DFT results

formula, space group, theory, result, observed
Co-Ag-Cu compound CoAgCu, I4mm, EAM (force field), elastic constant C44 63.75 GPa; Poisson's ratio (Hill average) 0.362; longitudinal speed of sound in a polycrystal 4.437 km/s; transverse speed of sound in a polycrystal 2.062 km/s; elastic Debye temperature 289.1 K, -
Al3PAs2, P3m1, PET-OMat-S (machine-learned potential), elastic constant C44 36.78 GPa; Poisson's ratio (Hill average) 0.257; Vickers hardness (empirical estimate) 6.289 GPa; longitudinal speed of sound in a polycrystal 6.305 km/s; transverse speed of sound in a polycrystal 3.606 km/s; elastic Debye temperature 421.8 K, -
In2PSb, R3m, SevenNet-l3i5 (machine-learned potential), elastic constant C44 17.10 GPa, -
CoVP2 (cobalt vanadium phosphide), P6_3/mmc, MACE-MPA-0 (machine-learned potential), elastic constant C44 164.2 GPa, -
Zn3SSeTe, P3m1, PET-OMat-S (machine-learned potential), elastic constant C44 21.55 GPa; Poisson's ratio (Hill average) 0.299; longitudinal speed of sound in a polycrystal 4.166 km/s; transverse speed of sound in a polycrystal 2.231 km/s; elastic Debye temperature 255.8 K, -
SnSi2CGe2, P3m1, MACE-MPA-0 (machine-learned potential), elastic constant C44 28.29 GPa; Poisson's ratio (Hill average) 0.317; Vickers hardness (empirical estimate) 5.188 GPa; longitudinal speed of sound in a polycrystal 5.272 km/s; transverse speed of sound in a polycrystal 2.730 km/s; elastic Debye temperature 335.5 K, -
Te3MoO12, P4/mmm, MACE-MPA-0 (machine-learned potential), elastic constant C44 56.55 GPa; highest zone-centre vibration of the computed cell 841.7 cm⁻¹; Poisson's ratio (Hill average) 0.235; longitudinal speed of sound in a polycrystal 7.539 km/s; transverse speed of sound in a polycrystal 4.440 km/s; elastic Debye temperature 608.2 K, -
TlSe-type thallium indium ditelluride, -, PET-OMat-S (machine-learned potential), elastic constant C44 6.21 GPa; Poisson's ratio (Hill average) 0.310; longitudinal speed of sound in a polycrystal 2.026 km/s; transverse speed of sound in a polycrystal 1.064 km/s; elastic Debye temperature 108.4 K, Debye temperature 148 K (TlSe type)
LaCuCoGe2 (lanthanum copper cobalt germanide), I-4m2, PET-OMat-S (machine-learned potential), elastic constant C44 61.23 GPa, -
Mg2CdZnO4 (magnesium cadmium zinc oxide), P3m1, MACE-MPA-0 (machine-learned potential), elastic constant C44 28.87 GPa; Poisson's ratio (Hill average) 0.351; longitudinal speed of sound in a polycrystal 5.739 km/s; transverse speed of sound in a polycrystal 2.746 km/s; elastic Debye temperature 387.8 K, -
PbCdTe2 (lead cadmium telluride), R3m, PET-OMat-S+D3(BJ) (machine-learned potential), elastic constant C44 5.09 GPa, -
InAlO3 (indium aluminum oxide), R32, MACE-MPA-0 (machine-learned potential), elastic constant C44 79.94 GPa; highest zone-centre vibration of the computed cell 654.5 cm⁻¹; Poisson's ratio (Hill average) 0.299; longitudinal speed of sound in a polycrystal 7.199 km/s; transverse speed of sound in a polycrystal 3.856 km/s; elastic Debye temperature 579.1 K, -